Relaxed structures from a DFT study of Al on In's site next to W on In's site in In2O3 (Ia-3)

They can include metastable forms and reference structures, such as a clean host or a free molecule. Learned potentials proposed many of the starting structures, and made any amorphous part.

A periodic cell (AlIn62O96W, charge +3), relaxed in HSE06:
160
Lattice="-10.1395 0 10.1395 -10.1395 0 -10.1395 0 -10.1395 -10.1395" pbc="T T T"
O -8.963 -9.023 -16.787
O -11.721 -8.941 -16.347
In -10.14 -7.602 -15.557
In -7.655 -9.838 -15.26
O -13.649 -8.937 -14.085
O -8.94 -8.584 -14.023
O -11.242 -6.638 -14.019
O -6.119 -9.238 -13.522
In -14.877 -10.136 -12.675
In -12.677 -7.606 -12.671
In -10.488 -5.068 -12.681
W -4.726 -10.111 -12.63
In -7.635 -7.567 -12.647
O -11.314 -9.021 -11.705
O -8.954 -6.176 -11.691
O -4.254 -8.658 -11.617
O -8.55 -8.942 -11.258
O -14.094 -8.574 -11.321
O -6.177 -6.654 -11.33
O -11.715 -6.249 -11.26
O -11.247 -3.495 -11.32
In -10.152 -7.592 -10.473
In -12.681 -9.804 -10.139
In -7.604 -5.406 -10.126
In -12.656 -4.723 -10.123
Al -2.395 -9.872 -10.033
In -15.215 -7.605 -9.793
In -5.084 -7.614 -9.797
In -10.139 -2.518 -9.795
O -3.517 -6.309 -9.061
O -11.785 -1.134 -9.144
O -16.785 -8.945 -8.998
O -6.604 -8.942 -9.012
O -1.186 -8.672 -8.998
O -13.649 -6.252 -9.026
O -8.582 -3.875 -9.029
O -3.763 -9.152 -8.913
O -11.26 -8.578 -8.945
O -9.02 -6.642 -8.938
O -14.084 -3.495 -8.945
O -16.408 -6.19 -8.567
O -6.261 -6.194 -8.574
O -11.333 -3.914 -8.571
O -8.972 -1.116 -8.581
O -14.019 -9.034 -8.545
In -2.528 -7.627 -7.653
In -10.485 -10.13 -7.604
In -17.747 -7.598 -7.596
In -12.665 -7.588 -7.622
In -7.595 -7.6 -7.584
In -14.868 -5.066 -7.603
In -9.799 -5.065 -7.608
In -4.728 -5.084 -7.604
In -12.679 -2.511 -7.617
In -7.616 -2.547 -7.627
In -10.498 -0.002 -7.616
O -1.199 -6.198 -6.654
O -14.007 -1.081 -6.668
O -8.937 -9.029 -6.626
O -11.33 -6.175 -6.634
O -16.405 -3.957 -6.641
O -6.275 -3.968 -6.642
O -6.145 -8.593 -6.29
O -3.941 -6.659 -6.296
O -14.08 -6.631 -6.266
O -9.025 -3.502 -6.267
O -11.261 -1.556 -6.295
O -11.71 -8.915 -6.176
O -16.336 -8.602 -6.172
O -18.704 -6.272 -6.171
O -8.573 -6.269 -6.182
O -13.645 -3.864 -6.192
O -3.52 -3.864 -6.153
O -6.649 -1.205 -6.206
In -10.122 -7.599 -5.412
In -5.113 -2.551 -5.441
In -15.213 -2.532 -5.418
In -7.603 -9.817 -5.072
In -12.661 -5.4 -5.08
In -2.527 -5.418 -5.076
In -17.739 -4.741 -5.067
In -7.607 -4.736 -5.082
In -12.68 -0.33 -5.069
In -15.182 -7.567 -4.75
In -5.07 -7.604 -4.732
In -10.154 -2.544 -4.746
O -13.691 -9.034 -3.879
O -11.257 -6.659 -3.866
O -16.756 -6.338 -3.939
O -6.628 -6.246 -3.95
O -11.701 -3.885 -3.95
O -1.59 -3.839 -3.939
O -16.322 -3.541 -3.88
O -6.153 -3.462 -3.871
O -14.093 -1.561 -3.891
O -8.557 -1.206 -3.941
O -9.065 -8.591 -3.846
O -4.113 -1.349 -3.627
O -6.285 -9.014 -3.508
O -13.999 -6.24 -3.487
O -3.867 -6.165 -3.503
O -19.085 -3.97 -3.508
O -8.942 -3.971 -3.519
O -11.315 -1.117 -3.518
In -7.634 -2.579 -2.556
In -12.626 -7.618 -2.531
In -7.624 -7.596 -2.537
In -15.537 -5.076 -2.523
In -10.479 -5.074 -2.53
In -5.394 -5.054 -2.539
In -17.747 -2.54 -2.537
In -12.674 -2.531 -2.539
In -2.466 -2.488 -2.464
In -9.785 -0.001 -2.535
O -6.068 -0.966 -1.657
O -14.001 -3.964 -1.563
O -3.863 -3.832 -1.574
O -16.416 -1.112 -1.565
O -8.957 -6.186 -1.548
O -11.557 -9.145 -1.391
O -6.189 -6.604 -1.193
O -11.236 -3.505 -1.198
O -19.176 -1.56 -1.203
O -8.931 -1.558 -1.182
O -8.648 -8.941 -1.103
O -11.718 -6.299 -1.109
O -16.767 -3.885 -1.117
O -6.612 -3.813 -1.127
O -13.646 -1.199 -1.123
O -3.484 -0.909 -1.094
In -10.169 -7.617 -0.302
In -15.209 -2.535 -0.341
In -5.041 -2.538 -0.308
In -7.608 -5.409 -0.001
In -12.674 -4.725 0.002
In -17.753 -0.336 -0.001
In -7.658 -0.304 0.066
In -10.138 -2.543 0.346
O -8.568 -3.876 1.107
O -6.209 -1.544 1.114
O -11.714 -1.2 1.129
O -9.045 -6.646 1.21
O -14.094 -3.516 1.213
O -16.322 -1.561 1.2
O -11.338 -3.961 1.565
O -8.959 -1.121 1.578
In -9.798 -5.073 2.537
In -12.67 -2.549 2.549
In -7.608 -2.546 2.538
In -15.552 -0.005 2.544
In -5.367 -0.001 2.481
O -14.027 -1.124 3.629
O -9.027 -3.515 3.87
O -11.256 -1.558 3.883
O -6.623 -1.198 3.916
In -12.628 -0.308 5.041
In -10.131 -2.547 5.405
O -8.605 -1.2 6.187
O -11.392 -1.084 6.636
In -9.84 0.001 7.639

A periodic cell (AlIn62O96W, charge +3), relaxed in DD-r2SCAN (23.2% exact exchange):
160
Lattice="-10.079 0 10.079 -10.079 0 -10.079 0 -10.079 -10.079" pbc="T T T"
O -8.906 -8.971 -16.687
O -11.651 -8.886 -16.248
In -10.079 -7.557 -15.464
In -7.607 -9.778 -15.166
O -13.567 -8.881 -14.004
O -8.892 -8.531 -13.938
O -11.172 -6.597 -13.933
O -6.094 -9.172 -13.442
In -14.789 -10.074 -12.599
W -4.698 -10.049 -12.556
In -12.601 -7.56 -12.595
In -7.587 -7.523 -12.574
In -10.424 -5.037 -12.604
O -11.249 -8.969 -11.635
O -8.898 -6.136 -11.622
O -4.231 -8.599 -11.546
O -14.013 -8.521 -11.256
O -6.137 -6.612 -11.266
O -11.179 -3.473 -11.255
O -8.498 -8.885 -11.189
O -11.645 -6.213 -11.19
In -10.09 -7.546 -10.41
In -12.605 -9.744 -10.078
In -7.558 -5.372 -10.066
In -12.582 -4.695 -10.063
Al -2.378 -9.813 -9.97
In -15.124 -7.559 -9.735
In -5.052 -7.565 -9.741
In -10.077 -2.504 -9.737
O -11.715 -1.132 -9.093
O -6.564 -8.884 -8.963
O -3.494 -6.272 -9.009
O -13.568 -6.216 -8.975
O -8.53 -3.849 -8.978
O -3.74 -9.1 -8.859
O -16.684 -8.889 -8.948
O -1.176 -8.621 -8.942
O -11.189 -8.525 -8.889
O -8.968 -6.602 -8.883
O -14.002 -3.472 -8.889
O -13.932 -8.981 -8.494
O -6.224 -6.152 -8.524
O -16.312 -6.149 -8.515
O -11.266 -3.894 -8.519
O -8.915 -1.106 -8.529
In -10.421 -10.068 -7.557
In -5.333 -10.076 -7.612
In -2.514 -7.583 -7.606
In -12.588 -7.541 -7.576
In -4.7 -5.052 -7.557
In -14.78 -5.034 -7.557
In -9.74 -5.033 -7.562
In -12.602 -2.496 -7.57
In -7.568 -2.53 -7.579
In -10.433 -0.002 -7.569
In -17.64 -7.552 -7.549
In -7.549 -7.553 -7.539
O -8.882 -8.975 -6.586
O -1.194 -6.159 -6.616
O -11.264 -6.134 -6.594
O -16.309 -3.934 -6.601
O -6.237 -3.944 -6.599
O -13.919 -1.071 -6.627
O -6.105 -8.539 -6.255
O -3.919 -6.619 -6.26
O -11.189 -1.547 -6.259
O -13.999 -6.592 -6.23
O -13.563 -3.838 -6.151
O -8.972 -3.479 -6.23
O -6.607 -1.199 -6.161
O -11.642 -8.857 -6.133
O -16.236 -8.549 -6.141
O -18.593 -6.235 -6.131
O -8.52 -6.231 -6.141
O -3.497 -3.838 -6.113
In -10.062 -7.551 -5.379
In -15.122 -2.514 -5.385
In -5.078 -2.534 -5.402
In -7.557 -9.756 -5.041
In -12.587 -5.367 -5.047
In -2.51 -5.386 -5.046
In -17.633 -4.71 -5.037
In -7.56 -4.706 -5.049
In -12.603 -0.327 -5.038
In -5.039 -7.556 -4.703
In -15.096 -7.521 -4.722
In -10.091 -2.528 -4.717
O -13.617 -8.983 -3.855
O -16.658 -6.296 -3.92
O -6.588 -6.21 -3.927
O -11.631 -3.859 -3.928
O -1.581 -3.814 -3.92
O -16.222 -3.515 -3.855
O -14.011 -1.551 -3.864
O -8.506 -1.2 -3.918
O -9.014 -8.538 -3.82
O -11.19 -6.62 -3.839
O -6.114 -3.442 -3.842
O -4.091 -1.348 -3.612
O -6.249 -8.962 -3.487
O -13.915 -6.202 -3.465
O -3.841 -6.124 -3.481
O -18.969 -3.946 -3.486
O -8.886 -3.949 -3.495
O -11.25 -1.107 -3.496
In -9.785 -10.076 -2.484
In -12.554 -7.57 -2.512
In -7.578 -7.551 -2.52
In -15.444 -5.042 -2.509
In -10.416 -5.043 -2.515
In -5.361 -5.024 -2.521
In -7.586 -2.56 -2.537
In -17.641 -2.522 -2.522
In -12.598 -2.515 -2.523
In -2.454 -2.477 -2.455
In -9.728 0 -2.519
O -6.045 -0.962 -1.651
O -13.915 -3.943 -1.554
O -3.839 -3.811 -1.564
O -16.32 -1.101 -1.555
O -8.902 -6.146 -1.538
O -11.492 -9.094 -1.384
O -6.149 -6.565 -1.187
O -11.166 -3.482 -1.192
O -19.066 -1.55 -1.198
O -8.882 -1.547 -1.175
O -8.597 -8.885 -1.093
O -11.648 -6.262 -1.098
O -16.667 -3.857 -1.108
O -6.573 -3.789 -1.112
O -13.564 -1.193 -1.112
O -3.475 -0.905 -1.091
In -10.108 -7.57 -0.299
In -15.119 -2.519 -0.338
In -5.012 -2.521 -0.304
In -7.563 -5.374 0.001
In -12.597 -4.695 0.003
In -17.647 -0.333 -0.001
In -7.61 -0.301 0.063
In -10.077 -2.525 0.344
O -8.517 -3.849 1.099
O -6.168 -1.532 1.111
O -11.644 -1.193 1.12
O -8.994 -6.606 1.206
O -14.013 -3.493 1.207
O -16.222 -1.551 1.195
O -11.273 -3.938 1.558
O -8.903 -1.109 1.571
In -9.739 -5.041 2.524
In -12.595 -2.531 2.533
In -7.562 -2.527 2.522
In -15.458 -0.004 2.529
O -13.941 -1.113 3.603
O -8.975 -3.491 3.846
O -11.186 -1.547 3.858
O -6.583 -1.188 3.895
In -12.554 -0.308 5.01
In -10.071 -2.53 5.373
O -8.555 -1.191 6.148
O -11.328 -1.074 6.598

A periodic cell (AlIn62O96W, charge +3), relaxed in r2SCAN:
160
Lattice="-10.1569 0 10.1569 -10.1569 0 -10.1569 0 -10.1569 -10.1569" pbc="T T T"
O -8.975 -9.039 -16.817
O -11.741 -8.956 -16.375
In -10.158 -7.615 -15.584
In -7.665 -9.853 -15.282
O -13.671 -8.951 -14.111
O -8.961 -8.595 -14.047
O -11.261 -6.649 -14.042
O -6.142 -9.244 -13.55
In -14.902 -10.152 -12.697
W -4.738 -10.127 -12.653
In -12.699 -7.618 -12.693
In -7.645 -7.582 -12.673
In -10.506 -5.075 -12.702
O -11.335 -9.036 -11.726
O -8.968 -6.185 -11.714
O -4.271 -8.662 -11.638
O -6.187 -6.664 -11.352
O -8.562 -8.955 -11.278
O -14.12 -8.586 -11.342
O -11.736 -6.26 -11.279
O -11.266 -3.498 -11.34
In -10.167 -7.603 -10.492
In -12.702 -9.819 -10.156
Al -2.398 -9.893 -10.05
In -7.617 -5.414 -10.145
In -12.678 -4.73 -10.141
In -15.241 -7.617 -9.809
In -5.091 -7.625 -9.817
In -10.155 -2.522 -9.811
O -11.807 -1.139 -9.163
O -3.521 -6.319 -9.077
O -16.815 -8.958 -9.015
O -6.616 -8.954 -9.031
O -1.19 -8.691 -9.015
O -11.277 -8.589 -8.96
O -9.035 -6.654 -8.953
O -13.671 -6.262 -9.043
O -8.595 -3.879 -9.046
O -14.108 -3.498 -8.959
O -3.767 -9.173 -8.935
O -14.04 -9.049 -8.559
O -16.437 -6.198 -8.58
O -6.271 -6.202 -8.589
O -11.351 -3.922 -8.584
O -8.985 -1.116 -8.592
In -5.373 -10.154 -7.673
In -2.534 -7.643 -7.667
In -10.502 -10.146 -7.616
In -17.776 -7.61 -7.607
In -12.685 -7.599 -7.635
In -7.607 -7.611 -7.598
In -14.893 -5.073 -7.616
In -9.814 -5.072 -7.62
In -4.736 -5.091 -7.615
In -12.698 -2.515 -7.63
In -7.626 -2.55 -7.637
In -10.514 -0.002 -7.627
O -1.202 -6.209 -6.669
O -16.433 -3.963 -6.653
O -6.284 -3.973 -6.651
O -14.027 -1.081 -6.68
O -8.951 -9.043 -6.639
O -11.349 -6.183 -6.646
O -6.153 -8.605 -6.302
O -3.948 -6.672 -6.307
O -14.105 -6.643 -6.277
O -9.039 -3.505 -6.277
O -11.277 -1.56 -6.305
O -11.732 -8.927 -6.184
O -16.362 -8.613 -6.187
O -18.736 -6.282 -6.18
O -8.584 -6.278 -6.191
O -13.666 -3.868 -6.2
O -3.524 -3.869 -6.161
O -6.659 -1.207 -6.21
In -10.139 -7.609 -5.421
In -5.117 -2.552 -5.442
In -15.239 -2.534 -5.428
In -7.615 -9.832 -5.08
In -12.684 -5.409 -5.086
In -2.53 -5.427 -5.085
In -17.77 -4.746 -5.076
In -7.618 -4.741 -5.088
In -12.7 -0.33 -5.076
In -15.21 -7.581 -4.757
In -10.169 -2.548 -4.752
In -5.079 -7.614 -4.739
O -6.641 -6.257 -3.955
O -11.722 -3.89 -3.956
O -13.717 -9.052 -3.885
O -9.081 -8.603 -3.852
O -11.278 -6.673 -3.871
O -16.787 -6.343 -3.95
O -1.597 -3.844 -3.947
O -16.349 -3.541 -3.886
O -6.164 -3.468 -3.872
O -14.118 -1.564 -3.895
O -8.57 -1.208 -3.946
O -4.126 -1.36 -3.641
O -6.296 -9.029 -3.512
O -14.023 -6.251 -3.489
O -3.872 -6.173 -3.508
O -19.117 -3.975 -3.512
O -8.956 -3.978 -3.52
O -11.336 -1.118 -3.522
In -7.644 -2.579 -2.554
In -9.86 -10.153 -2.503
In -12.651 -7.634 -2.532
In -7.637 -7.609 -2.539
In -15.564 -5.082 -2.529
In -10.498 -5.083 -2.534
In -5.404 -5.063 -2.54
In -17.778 -2.541 -2.541
In -12.696 -2.535 -2.543
In -2.474 -2.491 -2.472
In -9.803 0 -2.538
O -6.093 -0.972 -1.661
O -14.024 -3.971 -1.567
O -3.87 -3.838 -1.578
O -16.445 -1.111 -1.568
O -8.974 -6.196 -1.55
O -11.581 -9.166 -1.39
O -6.199 -6.617 -1.194
O -11.255 -3.509 -1.199
O -19.211 -1.563 -1.205
O -8.952 -1.561 -1.183
O -8.662 -8.955 -1.102
O -11.741 -6.309 -1.109
O -16.798 -3.888 -1.119
O -6.624 -3.82 -1.121
O -13.668 -1.2 -1.122
O -3.494 -0.905 -1.097
In -10.188 -7.629 -0.301
In -15.236 -2.539 -0.341
In -5.048 -2.539 -0.308
In -7.622 -5.417 0.001
In -12.695 -4.731 0.003
In -17.783 -0.336 0
In -7.668 -0.304 0.062
In -10.156 -2.545 0.348
O -8.582 -3.88 1.11
O -6.216 -1.546 1.119
O -11.735 -1.201 1.131
O -9.061 -6.659 1.215
O -14.12 -3.519 1.215
O -16.349 -1.564 1.203
O -11.359 -3.967 1.571
O -8.972 -1.119 1.583
In -9.814 -5.08 2.543
In -7.62 -2.547 2.542
In -15.578 -0.003 2.549
In -12.693 -2.55 2.553
O -14.05 -1.122 3.629
O -9.043 -3.516 3.877
O -11.274 -1.56 3.89
O -6.634 -1.196 3.922
In -12.652 -0.309 5.05
In -10.15 -2.55 5.416
O -8.62 -1.199 6.198
O -11.412 -1.084 6.649
